GaSb (F-43m), Si on Sb's site at the Sb core of the 30° Shockley partial, Burgers vector 1/6⟨112⟩, line along ⟨110⟩, glide plane (111), core structure: glide set, with its core atoms paired along the line, one defect per 17.3 Å of line / HSE06 on r2SCAN geometries (remark: not checked against measurements; an electronic state is unsure) / equilibrium charge state q at the dislocation core for E_F = E_VBM + E_g/2 -1 e / ground-state charge of the defect in bulk material away from the dislocation, E_F at the middle of the band gap -1 e
β-Ga₂O₃ (C2/m), substitutional calcium on the gallium site paired with substitutional nitrogen on the oxygen site (Ca_Ga–N_O), charge +3, spin 1/2, on the O site with 3 Ga at a mean 1.91 Å and the Ga site with 6 O at a mean 2.00 Å, about C1 symmetry, nucleus: O with 1 N at 1.33 Å and 1 Ga at 2.02 Å, 1.33 Å from the atom with the most spin / DD-PBE0 on HSE06 geometries / isotropic part of the ¹⁷O hyperfine tensor -17.2 MHz / ¹⁷O dipolar hyperfine coupling T (A∥ = a_iso + 2T) -29.4 MHz / e²qQ/h for ¹⁷O -11.6 MHz / spin density integrated over the atom's Voronoi cell 0.155 electrons
gas-phase ion-pair formation e⁻ + HfF(NMe2)2 → HfF(NMe2)⁻ + NMe2⁺ (rearranged) + e⁻ / ωB97M-V//ωB97X-D3(BJ) (remark: not checked against measurements) / E_th (thermochemical, 0 K) 9.16 eV
CoSi (P2₁3), interstitial bromine atom (Brᵢ), most favorable site, Br coordination: 3 Co + 3 Si, host Co off-lattice / r2SCAN / lowest of the three local vibrational mode energies of Br (host atoms fixed) 24 meV / energy quantum of the second-highest of the three localised bromine vibrations with the host held fixed 27 meV / vibrational quantum hν of Br in a rigid host (stiffest of three modes) 37 meV
amorphous Ga-Zn oxide (Ga:Zn = 2:1), Zn atom (bonded to 4 O; 2.41 Å from the defect) at an O vacancy holding two H (charge 0; as two H on metals; the missing O was bonded to 2 Ga and 2 Zn; nearest metals Zn at 1.7 Å, Ga at 2.0 Å, Ga at 2.2 Å, Zn at 2.4 Å and Zn at 3.5 Å) / HSE06 on r2SCAN geometries (remark: such values missed their lab check; a learned potential made the glass; the sign means little, as η is near 1) / nuclear quadrupole coupling constant C_Q of ⁶⁷Zn -23.8 MHz
bare tetragonal SrTiO3(001), TiO2-ended, etch step CH2F2(g) → CH2F (on 1 O and 1 Ti) + F (on 1 Ti) (CH2F2 breaking its C-F bond), 1.21 nm² cell / ωB97M-V//r2SCAN+rVV10 (remark: not checked against measurements) / intrinsic activation energy (relative to the adsorbed reactant) 1.49 eV / transition state energy with respect to the separated reactants 0.81 eV / energy barrier for the back reaction 3.17 eV / overall barrier (largest rise from any state to a later one) 1.49 eV
hydroxylated anatase TiO₂(001) at a terminal OH coverage of 4.7 nm⁻², C atom (in C8H24N4Ta; bonded to 3 H and N; one of 8 alike) of the adsorbed product of the step O-H* + Ta(NMe2)5 → O-Ta(NMe2)4* + HNMe2, θ = 0.78 nm⁻² / HSE06 ΔSCF on r2SCAN+rVV10 geometries (remark: its lab check passed, but had no case like this; the real surface's full reconstruction is left out; the product may have lower forms) / binding energy E_b of the carbon 1s level with respect to the vacuum level of the surface without adsorbates (calibrated to one measured line) 291.28 eV
amorphous In-Ga-Zn oxide (In:Ga:Zn = 10:1:1), O atom (of a hydroxyl; neighbours Zn at 1.93 Å (which has 5 O), In at 2.08 Å (6 O); H at 0.996 Å; 1.0 Å from the defect) at interstitial H (charge +1; as a hydroxyl; nearest metals In at 2.6 Å, In at 2.6 Å, Zn at 2.7 Å, In at 2.8 Å and In at 3.3 Å) / r2SCAN (remark: not checked against measurements; a learned potential made the glass; without the cell's charged background, about 0.2 eV higher per unit of positive charge; with the core hole its sign may differ) / initial-state O 1s core-level binding energy shift relative to the O average in the defect-free film 0.18 eV / initial-state contribution to the O 1s binding energy shift, referenced to the same atom with no defect present 0.67 eV
pristine CuO(111) surface, reaction Cu* + Hacnac(g) → Cu(acnac)* + H* (on O) (acnac = 4-iminopent-2-en-2-olate) at a top Cu atom (originally bonded to 3 O), simulation cell with a 1.39 nm² cross-section parallel to the surface / r2SCAN+rVV10 (remark: not checked against measurements; r2SCAN+rVV10 distorts this crystal's cell) / ligand-uptake reaction energy -2.09 eV
parallel CdCl₂ (top)/HfSe₂ (bottom) bilayer along the AbC AbC → AbC BcA sliding path, stacking listed bottom to top, anions in uppercase, layers strained to a common in-plane lattice constant / r2SCAN+rVV10 (remark: not checked against measurements) / sliding barrier out of AbC AbC stacking 16.16 meV per unit cell / sliding barrier normalized by interface area, out of AbC AbC stacking 1.314 meV/Å² / sliding barrier relative to AbC BcA stacking 9.65 meV per unit cell / peak shear stress τ_max, sliding from the AbC AbC stacking 288 MPa
amorphous In-Ga-Zn-O (In:Ga:Zn = 1:4:1), O atom (bonded to 1 In and 2 Ga; 2.69 Å from the defect) at an O vacancy holding one H (charge +1; as H on metal; the missing O was bonded to 3 Ga; nearest metals Ga at 1.8 Å, Ga at 2.0 Å, Ga at 2.5 Å, Ga at 3.4 Å and In at 3.6 Å) / r2SCAN (remark: such values missed their lab check; a learned potential made the glass) / ¹⁷O NMR quadrupolar coupling parameter C_Q 4.97 MHz / electric-field-gradient (EFG) asymmetry η 0.65
phosphosilicate glass with one P to eight Si (modelled as Si32P4O74), reaction Si-O + CH3OH → Si-OCH3 + H-O of one molecule with one Si-O bond, at one 1.61 Å bond picked as typical, with the attacked Si bonded to 4 O, and the leaving O to 2 Si at an angle of 132° to the bond, at the transition state / r2SCAN+rVV10 (remark: the glass is a bond-switching model) / imaginary-mode wavenumber with the rest of the host held rigid 597 cm⁻¹ / separation between the Si under attack and the departing O 1.89 Å / Si–O distance (attacked atom to the molecule's O) 1.80 Å / O(molecule)–H(transferred) distance 1.37 Å / distance between the leaving-group oxygen and the transferring hydrogen 1.10 Å
alpha-GaN, substitutional tin on the gallium site paired with an interstitial hydrogen atom (Sn_Ga–Hᵢ), μ_tot(q = +1) = 1 μB, μ_tot(q = 0) = 0 μB, q = +1 in a metastable atomic configuration / HSE06 (remark: one charge is never the lowest (negative U)) / (+/0) CTL above the VBM 1.14 eV / (+/0) CTL below the CBM 2.07 eV
(100) surface of δ-ZnCl₂, reaction Zn(PEt3)* + 2 Cl* → Zn vacancy + ZnCl2(PEt3)(g) at a top Zn atom (originally bonded to 4 Cl), simulation cell with a 1.82 nm² cross-section parallel to the surface / rev-vdW-DF2//r2SCAN+rVV10 (remark: not checked against measurements) / E_des(etch product) 2.30 eV
additional Ar atom in a-Ru₅₀Ta₅₀, mean of the per-cell values / r2SCAN (remark: not checked against measurements; the chain of hops may not join up in DFT; a learned potential made the glass) / zero-point correction to the activation energy of permeation (from Ar gas) 0.03 eV
zinc-blende ZnSe (F4̄3m), substitutional fluorine on the selenium site (F_Se), relaxed off-site F configuration, +1 charge state / PBEsol / distance r(F–Zn) to the 2 nearest Zn atoms adjacent to F or to its site before relaxation 2.02 Å / fluorine–zinc separation (3rd closest Zn atom neighbouring F or its initial position) 3.32 Å / interatomic distance between F and the 4th nearest of the zinc atoms neighboring it or its starting position 3.33 Å
reaction SiH₂I₂* → SiHI₂* + H* on Ru/Si-terminated CsCl-type RuSi(110) with 6.2 CO per nm² preadsorbed, 0.97 nm² of surface per periodic cell / harmonic transition-state theory on RPBE//rev-vdW-DF2 / log10 of the reverse reaction rate per site in s⁻¹ at unit coverages and 300 °C 5.5 / log10 of the reactive sticking coefficient at 300 °C, neglecting site blocking by the layer -15.7
CaMgSi₂O₆ (amorphous), reaction Si-O + HF → Si-F + H-O of one molecule with one Si-O bond, at one 1.6 Å bond chosen for a low-energy saddle point, where the Si under attack has 4 O neighbours and the leaving O has 1 Si and 2 Ca, its other bonds lying at 94° and 134° to this one / transition-state theory on r2SCAN+rVV10 (remark: not checked against measurements; a learned potential made the glass; other bonds change too; may be several orders of magnitude too high; the search is unsure in glasses with a metal; rough, as the saddle's unstable mode wasn't resolved; the attacked bond doesn't fully break; no tunnelling or back reaction) / lg r at 25 °C (reaction frequency r per bond in s⁻¹, gas uptake equilibrated at 1 bar) 1.9
amorphous In-Ga mixed oxide with a molar In-to-Ga ratio of 1:2, Ga atom (bonded to 5 O at 1.86 to 2.06 Å), quenched structure 6, no defects / HSE06 on r2SCAN geometries (remark: such values missed their lab check; a learned potential made the glass) / quadrupole interaction constant C_Q of the ⁷¹Ga nucleus -7.3 MHz
Cu (Fm3̄m), free-standing 1.24 nm thick (111) film, 6 layers of atoms, upper face decorated with ordered chlorine adatoms (9 nm⁻²), J ∥ [101̄], T = 300 K / r2SCAN (remark: not checked against measurements; the adsorbed atoms are so close that they probably repel and overlap) / Sharvin conductance per unit width 16.3 G₀/nm / Sharvin conductance per unit area 1.02 ×10¹⁵ S/m² / (G_bal/A)/(G_bal/A)_bulk 0.868 / conductivity relative to bulk at the same constant relaxation time 0.674 / ballistic conductance relative to the clean film along the same crystal direction 0.844
hydroxylated hexagonal-phase La₂O₃ (0001) (OH coverage = 10.0 nm⁻²), reaction O-AlMe2* + H2O → O-AlMe(OH)* + CH4 (co-reactant's ligand exchange; following O-H* + AlMe3 → O-AlMe2* + CH4; the grafted Al is bonded to one O and one OH of the surface), cell cross-section 1.20 nm² parallel to the surface / transition-state theory on RPBE//r2SCAN+rVV10 (remark: r2SCAN+rVV10 missed its lab check on barriers; a higher saddle may lie on the way; the barrier may be largely the molecule's release from another site) / log10(rate/s⁻¹) per free site from the gas at 1 Torr, 200 °C -6.8 / log10(rate/s⁻¹) per free site from the gas at 1 Torr, 300 °C -5.3 / log10(rate/s⁻¹) per free site from the gas at 1 Torr, 400 °C -4.2 / log10 of the rate coefficient in s⁻¹ for crossing the barrier out of the adsorbed state at 100 °C -2.2 / log10 of the rate coefficient in s⁻¹ for crossing the barrier out of the adsorbed state at 200 °C 1.0 / log10 of the rate coefficient in s⁻¹ for crossing the barrier out of the adsorbed state at 300 °C 3.1
amorphous In-Ga-Zn-O (In:Ga:Zn = 4:1:1), Zn atom (bonded to 4 O; 3.39 Å from the defect) at an O vacancy (charge +2; the missing O was bonded to 3 In; nearest metals In at 2.3 Å, In at 2.5 Å, In at 2.8 Å, In at 3.0 Å and In at 3.1 Å) / r2SCAN (remark: such values missed their lab check; a learned potential made the glass) / nuclear quadrupole coupling constant C_Q of ⁶⁷Zn -25.6 MHz / electric-field-gradient (EFG) asymmetry η 0.77
Ni(CO)₄ adsorbate on delta-Ni₂Si(100) indexed with b < a < c, Ni termination, precovered with Cl at 3.8 nm⁻², 1.05 nm² of surface per periodic cell / rev-vdW-DF2 (remark: this method missed its lab check on clean surfaces; the layer rearranges into a higher form than its reference, and a lower one may exist; it may split as it lands; an adsorbed state may be short-lived) / change in E_ads with respect to the pristine surface (positive = less strongly bound) 0.13 eV
gaseous MoSF2, name: difluorosulfidomolybdenum / binary-encounter-Bethe (BEB) theory on G0W0 levels//ωB97X-D3(BJ) (remark: not checked against measurements) / k_iz (Maxwellian, T_e = 2 eV) 2.4e-16 m³/s / k_iz (Maxwellian, T_e = 3 eV) 2e-15 m³/s / k_iz (Maxwellian, T_e = 5 eV) 1.4e-14 m³/s / k_iz (Maxwellian, T_e = 10 eV) 7.1e-14 m³/s